First-principles data

Task: estimate the HSE06 hybrid DFT result for C on O's site next to Ga on In's site in bixbyite In2O3 (Ia-3) (charge +3, spin 1/2, on the In site with 6 O at a mean 2.19 Å, about C1 symmetry, nucleus: In with 5 O at 2.08 to 2.19 Å, 4.11 Å from the atom with the most spin) (remark: probably depends on the cell's size).
Answer: indium-115 quadrupole coupling constant eQV_zz/h -188 MHz, asymmetry parameter of the electric-field-gradient (EFG) tensor 0.81, net unpaired spin inside the atomic Voronoi polyhedron 0.076 electrons, atomic s spin population ρs (PAW sphere) 0.022 electrons, integrated p spin density inside the atomic PAW sphere 0.008 electrons and Nd↑ − Nd↓ in the atom's PAW sphere 0.002 electrons